Simulation summary

Mo2SSe3 (space group P3m1), neutral native molybdenum interstitial, 24-atom supercell, elemental reference states
functional: SevenNet-0 (machine-learned potential)
remark: doubtful: it includes the strain energy of another functional's geometry
energy of formation: 2.43 eV

CrMoCN (space group P-6m2), neutral missing molybdenum atom, 32-atom supercell, elemental reference states
functional: PET-OMAD-S (machine-learned potential)
energy of formation: 3.11 eV

manganese monophosphide (space group Pnma), neutral phosphorus antisite on the manganese site, P-rich limit, 32-atom supercell
functional: DFT-r2SCAN
remark: doubtful: it includes the strain energy of another functional's geometry
energy of formation: 3.17 eV

Sr2SeS (space group P4/nmm), neutral missing sulfur atom (site 1 of 2), 32-atom supercell, elemental reference states
functional: DFT-PBE
energy of formation: 4.69 eV

Cu2ScAlO4 (space group P2/m), neutral Al vacancy, 32-atom cell, from the pure elements
functional: vdW-DF-C09
remark: doubtful: it includes the strain energy of another functional's geometry
energy of formation: 9.02 eV

WMoO6 (space group P4mm), neutral O vacancy (next to 1 W), 32-atom cell, from the pure elements
functional: DFT-r2SCAN
remark: doubtful: it includes the strain energy of another functional's geometry
energy of formation: 3.56 eV

YSc2InN4 (space group I-4m2), neutral missing yttrium atom, 32-atom supercell, elemental reference states
functional: DFT-PBE
energy of formation: 8.59 eV

B2 MgAu, neutral missing magnesium atom, Mg-rich limit, 32-atom supercell
functional: DFT-r2SCAN
remark: doubtful: it includes the strain energy of another functional's geometry
energy of formation: 1.81 eV

Sn2S3Se (space group Ima2), neutral hydrogen in an interstitial position, 24-atom supercell, elemental reference states
functional: PET-MAD-S 1.6+D3(BJ) (machine-learned potential)
energy of formation: 0.22 eV

La2Cl3I3 (space group Amm2), neutral missing lanthanum atom (8-fold site), 24-atom supercell, elemental reference states
functional: DFT (LDA)
energy of formation: 8.20 eV

MgZnO2 (space group C2/m), neutral missing zinc atom, 48-atom supercell, elemental reference states
functional: DFT-r2SCAN
remark: doubtful
energy of formation: 4.98 eV

Ge3Si3N8 (space group R3), neutral Si vacancy, 28-atom cell, from the pure elements
functional: SevenNet-l3i5 (machine-learned potential)
energy of formation: 10.08 eV

NaLi3H4 (space group Pm-3m), neutral Na vacancy, 32-atom cell, from the pure elements
functional: PET-OMat-S (machine-learned potential)
energy of formation: 1.80 eV

wurtzite magnesium telluride, neutral native magnesium interstitial, Te-rich limit, 36-atom supercell
functional: MACE-MPA-0 (machine-learned potential)
energy of formation: 3.33 eV

wurtzite gallium monoarsenide, neutral fluorine in an interstitial position, As-rich limit, 36-atom supercell
functional: SevenNet-l3i5 (machine-learned potential)
energy of formation: -2.25 eV

GeSb2S4 (space group R3m), neutral antimony antisite on the sulfur site (site 1 of 4), 28-atom supercell, elemental reference states
functional: rev-vdW-DF2
energy of formation: 1.21 eV